Calculated properties

crystal; space group; system; theory; N(E) within ~0.4 eV of EF [states/eV per atom]
Ag5Zn2Ga4 intermetallic; C2/m; -; HSE06; 0.232
Cu2STe; I-42d; neutral S-on-Te antisite, 32-atom cell; TASK; 0.697